Within LAK on r2SCAN geometries, an O atom (bonded to 1 Ga and 2 Zn at 1.88 to 1.93 Å) in amorphous InGaZnO4 quenched at 3 K/ps (defect-free, quenched sample 3) (remark: such values missed their lab check; a learned potential made the glass) is found to have a ¹⁷O quadrupole coupling C_Q (eQV_zz/h) of 4.21 MHz.